We ran RPBE//rev-vdW-DF2 on CNH(a) → CN(a) + H(a) on the Ru(10-11) facet (remark: not checked against measurements) and found that its reaction energy (each species adsorbed separately) is -0.28 eV. We ran RPBE//r²SCAN+rVV10 on the reaction Cl* + AlMe2* → AlMe2Cl (ligand's removal by a reducing agent's fragment; following AlMe2Cl → AlMe2* + Cl*; the grafted Al is bonded to three Mo of the surface) on Mo(110) surface, no adsorbates or surface termination groups (1.12 nm² cell) (remark: not checked against measurements) and found that its reaction energy (to the separated products) is 1.32 eV, its reaction energy (to the adsorbed products, before desorption) is 0.40 eV and its desorption energy of the gaseous product is 0.92 eV. We ran r²SCAN+rVV10 on the reaction OctSH → C8H17S* + H* (by S-H scission, opening one of the surface's Si-O bonds; OctSH = 1-octanethiol) on amorphous SiO2 surface with an OH density of 4.1 nm⁻² (2.90 nm² cell) (remark: not checked against measurements; one patch of a glass that a learned potential made; the slab has a lower form) and found that its reaction energy (from the separated reactants to the adsorbed products, with the surface annealed) is -0.36 eV.